According to PBEsol, tetragonal ordered CsZn0.5Mg0.5IBr2 [I4/mmm] has a hole mass (harmonic mean over directions) of 0.801 m_e.
According to PBEsol, monoclinic LaSO3Cl [P21/m] (remark: doubtful) has a hole mass (harmonic mean over directions) of 6.275 m_e.
According to PBEsol, rhombohedral Zn2Cd2BeTe5 [R3m] has a hole mass (harmonic mean over directions) of 0.237 m_e, a shear modulus (Hill average) of 19.61 GPa, a Young's modulus (Hill average) of 51.62 GPa, an elastic constant C11 of 73.82 GPa and an elastic constant C12 of 31.50 GPa.
At the r2SCAN level, monoclinic HfSnSi2O7 [C2] (remark: doubtful) shows a hole mass (harmonic mean over directions) of 1.939 m_e.